Simulation summary

L12 Ni$_3$Ge by r2SCAN-L => density of states within about 0.2 eV of the Fermi level 0.617 states/eV per atom, mean Fermi velocity 1.432 10⁵ m/s